DFT results

Formula  System  Theory  Remark  Isotropic part of the ²⁹Si hyperfine tensor [MHz]  Anisotropic ²⁹Si hyperfine constant b (A∥ = a + 2b) [MHz]
diamond cubic Si  Fe_Si, charge -1, spin 5/2, about Td symmetry, nucleus: Si with 4 Si at 2.34 to 2.36 Å, 3.86 Å from the atom with the most spin, mean of 12 alike  r2SCAN on HSE06 geometries  the isotropic part lacks core polarization  -4.75  -0.75